compound & symmetry & system & method & remark & result \\
\hline
W6S3O & Amm2, orthorhombic & - & mBEEF & - & mean density of states in a window of roughly ±0.2 eV centred on E_F 0.717 states/eV per atom \\
ordered Mg0.5Hg0.5Se & P-6m2, hexagonal & - & DFT-PBEsol & - & mean density of states in a window of roughly ±0.2 eV centred on E_F 0.103 states/eV per atom; Hill-averaged shear modulus G_H 12.75 GPa; Hill Young's modulus E_H 35.42 GPa; elastic constant C11 76.11 GPa; elastic constant C12 59.72 GPa; elastic constant C13 37.00 GPa \\
PtCu5Al4 & P3m1 & - & BLYP & doubtful & mean density of states in a window of roughly ±0.2 eV centred on E_F 0.297 states/eV per atom \\
HgCl2 (mercuric chloride) & Fm-3m, cubic & - & rVV10 & - & mean density of states in a window of roughly ±0.2 eV centred on E_F 0.191 states/eV per atom; average v_F 1.841 10⁵ m/s \\
NiCoGe2 & P2_1/m, monoclinic & - & DFT-r2SCAN & - & mean density of states in a window of roughly ±0.2 eV centred on E_F 0.492 states/eV per atom \\
Al2CaSb & P4/mmm, tetragonal & lattice fixed to that of CaIn2Sb & rev-vdW-DF2 & - & mean density of states in a window of roughly ±0.2 eV centred on E_F 0.477 states/eV per atom \\
SbTeSe3 & P21/m & - & r2SCAN+D4 & - & mean density of states in a window of roughly ±0.2 eV centred on E_F 0.401 states/eV per atom \\
AgMoBa2O6 & C2/m, monoclinic & - & DFT-r2SCAN & - & mean density of states in a window of roughly ±0.2 eV centred on E_F 0.323 states/eV per atom \\